* InGaZnO$_4$ quenched into the amorphous state at 3 K ps⁻¹, O atom (bonded to 1 Ga and 3 Zn; 3.28 Å from the defect) at an O vacancy (charge +2; the missing O was bonded to 2 In, 1 Ga and 1 Zn; nearest metals In at 2.3 Å, Zn at 2.4 Å, In at 2.4 Å, Ga at 2.7 Å and Zn at 3.2 Å): r2SCAN meta-GGA (remark: such values missed their lab check; a learned potential made the glass) NQCC C_Q for ¹⁷O 2.82 MHz, quadrupolar asymmetry parameter η$_Q$ 0.48
* amorphous In-Ga-Zn oxide (In:Ga:Zn = 2:1:1), O atom (bonded to 1 In and 2 Ga; 3.15 Å from the defect) at an O vacancy holding one H (charge -1; as H on metal; the missing O was bonded to 3 In and 1 Zn; nearest metals Ga at 1.6 Å, In at 1.7 Å, In at 2.4 Å, Zn at 3.0 Å and In at 3.6 Å): HSE06 on r²SCAN geometries (remark: such values missed their lab check; a learned potential made the glass; metals trap two of the electrons, and in HSE06 such forms are almost never as stable as charge +1; the sign means little, as η is near 1) NQCC C_Q for ¹⁷O -5.01 MHz
* amorphous In-Ga-Zn oxide (In:Ga:Zn = 2:1:2), O atom (bonded to 1 In, 1 Ga and 1 Zn at 1.88 to 2.09 Å), defect-free, quenched sample 1: LAK on r²SCAN geometries (remark: such values missed their lab check; a learned potential made the glass) NQCC C_Q for ¹⁷O 4.09 MHz
* amorphous 2:3:1 indium-gallium-zinc oxide, O atom (bonded to 1 In, 2 Ga and 1 Zn; 3.09 Å from the defect) at interstitial H (charge +1; as a hydroxyl; nearest metals Ga at 2.6 Å, Zn at 2.6 Å, Ga at 2.6 Å, Ga at 2.9 Å and Ga at 3.3 Å): r2SCAN meta-GGA (remark: such values missed their lab check; a learned potential made the glass) NQCC C_Q for ¹⁷O -2.63 MHz, quadrupolar asymmetry parameter η$_Q$ 0.84
* amorphous In-Ga-Zn oxide (In:Ga:Zn = 5:1:3), O atom (bonded to 3 In and 1 Zn; 3.91 Å from the defect) at interstitial H (charge +1; as a hydroxyl; nearest metals In at 2.5 Å, In at 2.5 Å, In at 3.0 Å, In at 3.0 Å and In at 3.0 Å): HSE06 on r²SCAN geometries (remark: such values missed their lab check; a learned potential made the glass) NQCC C_Q for ¹⁷O -1.40 MHz